Calculated properties

According to r2SCAN+rVV10, MnPtSeS3 (space group Pm) (remark: not the ground state) has a magnetic moment of 0.50 μB per atom.

At the BEEF-vdW level, Ti5RhCo4 (space group P4/mmm) shows a magnetic moment of 0.31 μB per atom.

At the DFT (PBEsol) level, a (11-20) slab of chromium gallium carbide (space group R-3m) (5.7 Å thin film) shows a magnetic moment of 0.54 μB per atom.

At the r2SCAN meta-GGA level, SrCo2O3 (space group Cmmm) shows a magnetic moment of 0.42 μB per atom.

At the GAM level, a (010) slab of Y6CoBr10 (space group P-1) (8.0 Å thin film) shows a magnetic moment of 0.06 μB per atom.

According to DFT (PBEsol), the (11-20) surface of Rb2NaMnH6 (space group P-3m1) (8.9 Å film) has a magnetic moment of 0.20 μB per atom.

At the r2SCAN meta-GGA level, a (110) slab of TaNbMoCr (space group F-43m) (6.6 Å thin film) shows a magnetic moment of 0.57 μB per atom.

At the BEEF-vdW level, a (0001) film of Fe2Co3 (about 10 Å thick ({111} on the underlying cubic axes), with Ru for the outermost Fe) shows a magnetic moment of 0.85 μB per atom.

At the HSE06 hybrid DFT level, the (010) surface of Ti2V2C3 (space group C2/m) (6.0 Å film) shows a magnetic moment of 0.28 μB per atom.

At the HSE06 hybrid DFT level, a (010) slab of Mn5FeCo6 (space group Cmmm) (6.0 Å thin film) shows a magnetic moment of 2.79 μB per atom.

At the WC level, RbCo3O6 (space group C2/m) shows a magnetic moment of 0.18 μB per atom.

According to PBEsol+U, perovskite rubidium manganese fluoride (remark: not the ground state) has a magnetic moment of 1.00 μB per atom.